Calculated properties

a shorted capacitor of polar (Pca21) HfO2 (001) between Co-ended CoSi2(001) electrodes, 8 cation planes thick, fluorite-type CoSi2 strained to fit the film, abrupt single-domain model, polarization counted from cubic fluorite, polarized from bottom to top, with one O moved from the film's outermost layer into the electrode at the bottom interface, one per 52 Å², neutral cell
functional: r2SCAN+rVV10
remark: not checked against measurements; the electrode is strained by up to 5.6%
distance from the moved O to the nearest Co (after relaxation): 1.82 Å